First-principles data

Calculations on Si–Ge bond oxidation in SiH(OH)2-GeH3 (SiGe cluster model) by aqueous H2SO5 (3 further explicit waters, etchant at 1 mol/L, its parts already together, multistep oxidation) with r2SCAN-D4/SMD//B3LYP-D4 (remark: this method missed its lab check; the change with temperature is unreliable; ωB97M-V's barriers for Ge and SiGe are far above those from measured etch rates) yield a per-bond log10 TST rate (rate in s⁻¹) for 1 M preassociated etchant at T = 80 °C of 4.5 and a per-bond log10 TST rate (rate in s⁻¹) for 1 M preassociated etchant at T = 130 °C of 4.6.
With ωB97M-V/C-PCM//B3LYP-D4, we obtain for water-induced Si–Ge bond scission in aqueous Si(GeH3)(OH)2-GeH3 (a molecular model of SiGe) (2 further explicit waters, in pure water, associative path) (remark: this method missed its lab check; the change with temperature is unreliable; ωB97M-V's barriers for Ge and SiGe are far above those from measured etch rates) a per-bond log10 TST rate (rate in s⁻¹) in water alone at T = 80 °C of -0.9 and a per-bond log10 TST rate (rate in s⁻¹) in water alone at T = 160 °C of 0.2.
With r2SCAN-D4/SMD//B3LYP-D4, we obtain for H2F3⁻ attack on Si(OH)2F-OH in aqueous solution with Si–O bond cleavage (3 further explicit waters, etchant at 1 mol/L, associative path) (remark: this method missed its lab check; the change with temperature is unreliable) a common logarithm of the transition-state theory (TST) rate per bond per second in 1 molar etchant at 80 °C of 7.7.
Calculations on H2O2 cleavage of the Al-N bond in AlCl2(H2O)-NHAl(OH)2(H2O), a cluster model of AlN, in aqueous solution, with the O-O bond of H2O2 left intact (3 further explicit waters, etchant at 1 mol/L, a path on which the metal first binds the new group) with r2SCAN-D4/SMD//B3LYP-D4 (remark: this method missed its lab check; the change with temperature is unreliable; the metal has fewer neighbors than in many solids, so may react far more easily than its film; the metal may hold too few waters; ωB97M-V's barriers on metals are below measured ones; forms with a further bridge, which can be much lower, were left out) yield a common logarithm of the transition-state theory (TST) rate per bond per second in 1 molar etchant at 80 °C of 1.4.
With PBE0-D3(BJ)/SMD//B3LYP-D4, we obtain for Zn–Se bond oxidation in Zn(OH)(H2O)2-SeH (ZnSe cluster model) by aqueous H2O2 (3 further explicit waters, etchant at 1 mol/L, multistep oxidation) (remark: this method missed its lab check; the change with temperature is unreliable; the metal has fewer neighbors than in many solids, so may react far more easily than its film; the metal may hold too few waters; ωB97M-V's barriers on metals are below measured ones) a common logarithm of the transition-state theory (TST) rate per bond per second in 1 molar etchant at 80 °C of -2.4.
With LC-ωPBE-D3(BJ)/SMD//B3LYP-D4, we obtain for the aqueous cleavage of the Ga-O bond of GaCl2(H2O)-OGa(OH)2(H2O) (a cluster model of Ga2O3) by water (3 further explicit waters, in pure water, hydrolysis) (remark: this method missed its lab check; the change with temperature is unreliable; the metal has fewer neighbors than in many solids, so may react far more easily than its film; the metal may hold too few waters; ωB97M-V's barriers on metals are below measured ones; forms with a further bridge, which can be much lower, were left out) a per-bond log10 TST rate (rate in s⁻¹) in water alone at T = 80 °C of 6.9 and a per-bond log10 TST rate (rate in s⁻¹) in water alone at T = 160 °C of 6.1.
With PBE0-D3(BJ)/SMD//B3LYP-D4, we obtain for the aqueous cleavage of the Ge-Si bond of GeH2(SiH3)-SiH3 (a cluster model of SiGe) by HF with H3O⁺ (3 further explicit waters, etchant at 1 mol/L, its parts already together, dissociative path) (remark: this method missed its lab check; the change with temperature is unreliable; ωB97M-V's barriers for Ge and SiGe are far above those from measured etch rates) a per-bond log10 TST rate (rate in s⁻¹) for 1 M preassociated etchant at T = 80 °C of -15.9.
With r2SCAN-D4/SMD//B3LYP-D4, we obtain for the reaction in which HF cleaves the Ge–N bond of GeF3-NH2, a model fragment of an oxidised germanium nitride surface, in an aqueous medium (3 further explicit waters, etchant at 1 mol/L, associative path) (remark: this method missed its lab check; the change with temperature is unreliable) a common logarithm of the transition-state theory (TST) rate per bond per second in 1 molar etchant at 80 °C of -0.4.
With r2SCAN-D4/SMD//B3LYP-D4, we obtain for the aqueous cleavage of the Si-C bond of Si(CH3)(OH)2-CH3 (a cluster model of a low-k organosilicate) by HF2⁻ (3 further explicit waters, etchant at 1 mol/L, associative path) (remark: this method missed its lab check; the change with temperature is unreliable) a common logarithm of the transition-state theory (TST) rate per bond per second in 1 molar etchant at 80 °C of -9.7.
Calculations on the aqueous cleavage of the Si-N bond of Si(NHSiH3)2(NH2)-NHSiH3 (a cluster model of silicon nitride) by the HO2⁻ anion with its O-O bond intact (3 further explicit waters, etchant at 1 mol/L, associative path) with ωB97M-V/C-PCM//B3LYP-D4 (remark: this method missed its lab check; the change with temperature is unreliable; ωB97M-V's Si-N barriers are far below those from measured etch rates) yield a common logarithm of the transition-state theory (TST) rate per bond per second in 1 molar etchant at 80 °C of 2.6.
With LC-ωPBE-D3(BJ)/SMD//B3LYP-D4, we obtain for Si–Br bond cleavage by F⁻ in Si(SiH3)3–Br (a cluster model of halogen-etched silicon) in aqueous solution (no further explicit waters, etchant at 1 mol/L, direct path with no adduct) (remark: this method missed its lab check; the change with temperature is unreliable; rough, as its top isn't a saddle; with so few waters the barrier may be far off) a common logarithm of the transition-state theory (TST) rate per bond per second in 1 molar etchant at 80 °C of 8.6.
With PBE0-D3(BJ)/SMD//B3LYP-D4, we obtain for the oxidation by H2O2(aq) combined with H3O⁺ of the indium-arsenic bond in the In(OH)2(H2O)-AsH2 cluster used to model InAs (3 further explicit waters, etchant at 1 mol/L, its parts already together, multistep oxidation) (remark: this method missed its lab check; the change with temperature is unreliable; B3LYP-D4 and ωB97M-V disagree, so the saddle may be misplaced; the metal has fewer neighbors than in many solids, so may react far more easily than its film; the metal may hold too few waters; ωB97M-V's barriers on metals are below measured ones) a per-bond log10 TST rate (rate in s⁻¹) for 1 M preassociated etchant at T = 80 °C of -0.1.
With LC-ωPBE-D3(BJ)/SMD//B3LYP-D4, we obtain for the aqueous cleavage of the Si-O bond of Si-OH at a corner of the cube Si8O12, whose other corners bear H (a cluster model of SiO2) by acid hydrolysis with H3O⁺ (3 further explicit waters, etchant at 1 mol/L, associative path) (remark: this method missed its lab check; the change with temperature is unreliable; probably too high, as the hydronium must stay beside the bond) a common logarithm of the transition-state theory (TST) rate per bond per second in 1 molar etchant at 80 °C of -2.4 and a common logarithm of the transition-state theory (TST) rate per bond per second in 1 molar etchant at 160 °C of -1.4.